Calculated properties

Crystal & Case & Theory & Remark & Quadrupole coupling C_Q of ⁶⁷Zn [MHz] \\
\hline
amorphous InGaZnO4 of low density (4.75 g/cm³) & Zn atom (bonded to 4 O; 2.41 Å from the defect) at interstitial H (charge -1; as a hydroxyl; nearest metals Ga at 2.3 Å, Zn at 2.4 Å, In at 2.6 Å, Zn at 2.9 Å and In at 3.0 Å) & LAK on r2SCAN geometries & such values missed their lab check; a learned potential made the glass; metals trap two of the electrons, and in HSE06 such forms are almost never as stable as charge +1 & -23.6 \\